- KBa₄Sr₃Bi₃Te₃ in R3: HSE06 theoretical least direct gap 1.66 eV, theoretical band gap with spin-orbit coupling 1.20 eV
- SrLaAlGeO6 in P4/nmm: r2SCAN density 6.38 g/cm³, energy above competing phases 18 meV/atom, cohesive energy 6.06 eV/atom
- Bi₁₂RhTa₂ReO₂₈ in P1: HSE06 theoretical band gap with spin-orbit coupling 1.88 eV, density 9.12 g/cm³, energy above competing phases 37 meV/atom
- Pr4Ru3Rh12Hg9B8 in P-62m: r2SCAN volume 16 Å³/atom
- magnesium chromium vanadium oxide Mg₂₄CrV₅O₃₀ in P1̄: r2SCAN+U (remark: the magnetic order is undecided) largest atomic moment 3.11 μB, magnetisation 0.02 T, lead of parallel spins over the best other order -39 meV per magnetic atom
- copper nickel aluminum sulfide Cu₂NiAlS₄ in I4̄: HSE06 theoretical band gap 0.2 eV
- BeAl₂SbAsTe in P3m1: r2SCAN+rVV10 bulk modulus 63 GPa
- Cu16Hg8Si7PoTe32 in P-42m: r2SCAN density 6.47 g/cm³, energy above competing phases 20 meV/atom, cohesive energy 2.84 eV/atom
- Ni3Pt3GeSi2 in P-62m, (10-11) surface, no spin: r2SCAN surface energy 1.6 J/m2
- copper hafnium oxide Cu₂HfO₄ in I4₁/a, (112) facet: r2SCAN+U (remark: may be polar) surface energy 1.7 J/m2
- Pt₁₂In₁₂Ge₁₆H in P4/mmm, NSP calculation: r2SCAN density 10.54 g/cm³, cohesive energy 4.25 eV/atom, states at Fermi level 0.282 per eV per atom
- WRu2Ir in P4/mmm: r2SCAN mean energy of a set of vacancies 3.14 eV
- Nb2Be17 in C2/m: r2SCAN energy of the cheapest swap of two unlike atoms 2.25 eV
- copper scandium telluride CuScTe₂ in P3m1: r2SCAN+rVV10 shear modulus 26 GPa, Young's modulus 69 GPa
- tantalum gallium nitride Ta₃Ga₂N in P4₁32: r2SCAN shear modulus 113 GPa, Young's modulus 291 GPa
- Ba₂YAgO₃Te in P4/nmm: r2SCAN density 6.25 g/cm³, cohesive energy 5.31 eV/atom
- cubic perovskite AgMgF₃ in Pm3̄m: HSE06 theoretical least direct gap 4.95 eV, theoretical band gap with spin-orbit coupling 4.07 eV
- bismuth trisulfide in P3̄c1: HSE06 theoretical band gap 1.4 eV [experiment: Bi2S3 (orthorhombic, Pnma): band gap = 1.25 eV]
- lanthanum silver tin sulfide La₃AgSnS₇ in P6₃, (101̄0) facet: r2SCAN+rVV10 surface energy 0.8 J/m2
- intermetallic LiMgAl₂ in I4/mmm: r2SCAN density 2.01 g/cm³, energy above competing phases 38 meV/atom, cohesive energy 2.68 eV/atom, states at Fermi level 0.31 per eV per atom
- lithium magnesium nitride Li₂Mg₅N₄ in I4̄2m: the study of doping limits (r2SCAN, against HSE06's band edges) p-type doping limit above the valence-band top 2.04 eV, n-type doping limit below the conduction-band bottom 0.87 eV, lower doping limit 0.87 eV
- SnTeO4F2 in P-421m: r2SCAN+rVV10 volume 12 Å³/atom
- intermetallic Ba₄Al₉ in I4/mmm: r2SCAN magnetic moment 0.0 μB/atom
- manganese platinum iodide Mn₇Pt₂I₁₄ in P3̄, (0001) facet: r2SCAN+U+rVV10 surface energy 0.1 J/m2
- calcium lead bismuth telluride CaPbBi₂Te₅ in P3m1: r2SCAN magnetic moment 0.0 μB/atom
- scandium tantalum nitride Sc₇Ta₈N₁₆ in P3̄m1, (011̄1) facet: r2SCAN surface energy 2.3 J/m2
- intermetallic Pt₈CuAg₁₃Au₂ in Cm: r2SCAN bulk modulus 155 GPa
- sodium chromate(VI) in Fddd: r2SCAN theoretical band gap 2.9 eV
- (011)-oriented LiLuHf₄Zr₁₅O₃₉ surface in P1: r2SCAN surface energy 1.3 J/m2
- Hg₂Co₁₂Si₁₆O₄₁Cl₈ in Cm: r2SCAN+U+rVV10 (remark: the magnetic order is undecided) largest atomic moment 2.60 μB, magnetisation 0.39 T, lead of parallel spins over the best other order 0.0 meV per magnetic atom
- Pr7Ni29Ru6 in P-6: r2SCAN (remark: 4f levels left out) theoretical band gap 0.0 eV
- yttrium aluminum carbide Y₂Al₂C₃ in R3̄m, neutral vacancy on the Al sublattice (V_{Al}): r2SCAN change of the net moment by a vacancy -2.72 μB